Mg-Cd-Ag compound Mg2CdAg3 (P-3m1) / optB88-vdW (remark: doubtful: it includes the strain energy of another functional's geometry) / excess enthalpy over a mechanical mixture of Pm-3m MgAg and Pm-3m CdAg -13.39 meV per atom